Simulation summary

* O_i near the a-HfO₂/1L-MoS₂ interface, 0.0 Å into the monolayer MoS2 from interface 2, bonded to 1 Hf + 1 S at charge 0, bonded to 1 Hf + 1 S at charge -2: r2SCAN+rVV10 (remark: one site in one model; a metastable level in HSE06; includes a wider rearrangement of the stack; not converged with the cell's size; the same calculation in HSE06 missed its lab check) E(0/-1) − Ev, 1L-MoS₂ 1.65 eV, E(-1/-2) − Ev, 1L-MoS₂ 1.65 eV
* molybdenum vacancy near the interface of amorphous SiO₂ on monolayer MoS₂, 3.1 Å into the monolayer MoS2 from interface 2, at a site bonded to 6 S: r2SCAN+rVV10 (remark: one site in one model; the carrier is trapped on other atoms nearby; the same calculation in HSE06 missed its lab check) E(-1/-2) − Ev, 1L-MoS₂ 1.23 eV
* H_i near the a-Al₂O₃/1L-MoS₂ interface, 0.4 Å into the amorphous Al2O3 from interface 1, bonded to 1 O at charge +1, bonded to 1 S at charge -1: TASK (remark: one site in one model; one charge is only metastable; the same calculation in HSE06 missed its lab check) E(+1/-1) − Ev, 1L-MoS₂ 2.73 eV